Computed values

| crystal | symmetry | functional | second-order elastic constant C44 [GPa] | Hill-averaged Poisson ratio | longitudinal acoustic velocity (polycrystalline average) [km s⁻¹] | S-wave velocity of the polycrystalline material [km s⁻¹] | elastic Debye temperature θD [K] |
|---|---|---|---|---|---|---|---|
| rhombohedral NiCo2RuSi8 | R3m, #160 | MACE-MPA-0 (machine-learned potential) | 47.53 | 0.390 | 6.659 | 2.823 | 398.0 |